Calculations on InP (F-43m) with S on 3.12% of the P sites (6.1×10²⁰ cm⁻³) (periodic array of neutral dopants, at the undoped r2SCAN+rVV10 lattice, no spin-orbit coupling) with r²SCAN (remark: not checked against measurements) yield a scattering potential of the dopant for conduction electrons (product of cell volume and r.m.s. matrix element, wave vector change 0.93 Å⁻¹, 0.90 eV from the band edge) of 110 eV Å³.